Compound, Symmetry, Case, Theory, Remark, Result, expt.
Mn5Si3/Ge(111) stack, -, -, r2SCAN with HSE06 band edges, -, electron barrier 0.521 eV; hole barrier 0.131 eV, -
cadmium polonide, "F-43m, cubic", -, r2SCAN+rVV10, -, energy given off on taking up solid Mg 0.86 eV per Mg atom; mass that the first step takes up as Mg 7.6 %, -
TiS3 monolayer/HfN(100) interface, -, -, r2SCAN+rVV10, the sheet didn't stay whole, unrelaxed work of separation 4.29 J/m²; spacing 2.52 Å; work function of the contact 2.24 eV; change of vacuum level on adding the sheet 2.70 eV, -
MoSe2 monolayer/Ir(100) interface, -, -, r2SCAN+rVV10, -, unrelaxed work of separation 1.36 J/m²; spacing 2.41 Å; work function of the contact 5.75 eV; change of vacuum level on adding the sheet -1.06 eV, -
"AlSb/InAs heterojunction, (001) orientation, at the in-plane lattice constant of AlSb", -, -, HSE06 with spin–orbit coupling, -, electron barrier from the first layer into the second -1.47 eV; hole barrier from the first layer into the second 0.105 eV; calculated first layer's gap 1.54 eV; calculated second layer's gap 0.175 eV, "the interface of AlSb with InAs: conduction band offset = 1.35 eV (in size), valence band offset = 0.13 eV (AlSb's edge is the higher, (001) face)"
1T-NbTe2, P-3m1, -, r2SCAN+rVV10, -, density 7.09 g/cm³; energy above competing phases 33 meV/atom; cohesive energy 4.44 eV/atom; states at Fermi level 0.57 per eV per atom, NbTe2 (hexagonal): density = 7.6 g/cm³ (298 K)
Ti5Si3/Cd2SeTe(001) stack, -, -, r²SCAN, -, interface energy 0.375 J/m², -
Im-3m Na(100)/Pm-3m LaZn(100) stack, -, -, r2SCAN+rVV10, -, work of separation 1.09 J/m²; shortest distance across 2.87 Å; contact potential -1.45 eV, -
P63mc BeO(10-10)/P6322 BaAl2O4(0001) stack, -, -, r2SCAN+rVV10, -, work of separation 2.45 J/m²; shortest distance across 1.63 Å; interface dipole 1.32 eV, -
Pnma SrY2O4(001)/Pm-3m KZnF3(110) stack, -, -, r2SCAN+rVV10, -, work of separation 1.54 J/m²; shortest distance across 1.94 Å; interface dipole -1.07 eV, -
R-3m SrCN2(01-12) on P-43m Cu3VSe4(110), -, -, r2SCAN+rVV10, -, work of separation 0.776 J/m²; shortest distance across 1.94 Å; interface dipole -1.13 eV, -
Nb7B6C3, Cmmm, -, r²SCAN, -, density 7.39 g/cm³; energy above competing phases 0 meV/atom; cohesive energy 7.33 eV/atom; states at Fermi level 0.18 per eV per atom, -
F-43m DyNiSb(110) on P63/mmc MoTe2(0001), -, -, r2SCAN+rVV10 with HSE06 band edges, 4f levels left out, valence offset (film less substrate) 0.748 eV; conduction offset (film less substrate) -0.0288 eV, -
P4/mmm MnPt(101) on R3m NiS(10-11), -, -, r2SCAN+rVV10, -, shortest distance across 2.33 Å, -
P4mm BaTiO3(100)/Pm-3m CsHgF3(100) stack, -, -, r2SCAN+rVV10, -, work of separation 1.41 J/m²; shortest distance across 1.90 Å; interface dipole 0.252 eV, -
W(110)/Al2O3(0001) (corundum type) interface, -, -, r2SCAN+rVV10, this method failed a lab check: a work of adhesion's change between two substrates, work of separation 1.37 J/m²; work of adhesion (at most twice the metal's surface energy) 1.37 J/m²; contact angle 131 degrees, -
"Pca21 HfO2(100)/Cmcm Ca3VN3(100) stack, lattice match 2", -, -, r2SCAN+rVV10, -, work of separation 1.82 J/m²; shortest distance across 2.04 Å; interface dipole 1.76 eV, -
Fm-3m PbS(100)/Fm-3m SrTe(100) junction, -, -, r2SCAN+rVV10 with HSE06 band edges, -, valence offset (film less substrate) 0.426 eV; conduction offset (film less substrate) -1.33 eV, -
Fddd Sc2Se3(001)/Fm-3m CaF2(110) junction, -, -, r2SCAN+rVV10 with HSE06 band edges, -, valence offset (film less substrate) 5.20 eV; conduction offset (film less substrate) -3.04 eV, -
PtSeTe/W0.5Mo0.5S2 van der Waals heterostructure, -, -, HSE06 with r2SCAN's spin-orbit shift, -, calculated lower sheet's gap 2.05 eV; calculated upper sheet's gap 1.13 eV, -
Ta2Ti4C5, "C2/m, monoclinic", -, r2SCAN+rVV10, -, work of adhesion to Ni(111) by r2SCAN+rVV10 3.46 J/m², -
Ge/Hg0.125Cd0.3125Mg0.5625S on Ge(110), -, -, HSE06 with spin–orbit coupling, this method failed a lab check: barrier for electrons, electron barrier from the first layer into the second -0.213 eV, -
I4/mmm La2BiO2(103)/P63/mmc Pr(0001) stack, -, -, r2SCAN+rVV10, -, work of separation 1.42 J/m²; shortest distance across 2.29 Å; contact potential 0.0682 eV, -
alpha-alumina, "R-3c, rhombohedral", no spin, r²SCAN, -, calculated band gap 7.13 eV, "Al2O3 (α (sapphire), R-3c): band gap = 8.8 eV"
Sn3ZnHf5, "P63/mcm, hexagonal", -, r²SCAN, -, work of adhesion to MgO(001) by r2SCAN 0.70 J/m², -
Pm-3m FeNi3(100) on P41212 SiO2(001), -, -, r2SCAN+rVV10, -, shortest distance across 1.94 Å; interface dipole -1.67 eV, -
anti-K2NiF4-type Ca4As2O, -, -, "HSE06 with spin-orbit coupling where it matters, averaged at 300 K, over all directions", -, mean hole mass in HSE06 0.64 mₑ, -
Au(001)/rhombohedral perovskite-structured LaAlO3(11−20) interface, -, -, r2SCAN+rVV10, -, spacing 2.01 Å, -
"Fm-3m YSb(100) on I4/mcm CuAl2(101), fit 3", -, -, r2SCAN+rVV10, -, work of separation 1.23 J/m²; shortest distance across 2.62 Å; contact potential -0.594 eV, -
Ca(OH)2 on SiH, -, -, r2SCAN+rVV10 with HSE06 band edges, this method failed a lab check: barrier for holes, hole barrier from the lower sheet into the upper 0.540 eV, -
Nb3Zr on a-HfO2, -, -, r²SCAN, a learned potential made the glass; this method failed a lab check: effective work function on HfO₂, effective work function 3.62 eV, -
Fm-3m ThGe(100)/R-3m CdCN2(01-12) stack, -, -, r2SCAN+rVV10, -, shortest distance across 2.29 Å; interface dipole -0.0581 eV, -